Compound; Symmetry; System; Functional; Remark; Result
Pt2CuAl; Pmmm, no. 47; -; GGA-PBEsol; without LO-TO splitting; highest-frequency Γ mode without LO–TO splitting 298 cm-1
Ba2PbZr2O7; I4/mmm; at 10 GPa; GGA-PBEsol; -; reciprocal of the direction-averaged inverse hole effective mass 0.991 m_0